HSE12 gives Mg3Nd (Fm-3m, #225) (remark: doubtful: the run may have ended in a false, metastable or unconverged electronic or spin state) a net magnetization of 1.03 μB/atom.
r2SCAN+rVV10 predicts that RbFeSe2 (C2/c, #15) (+0.8% biaxial strain in the (010) plane) has a net magnetization of 0.00 μB/atom.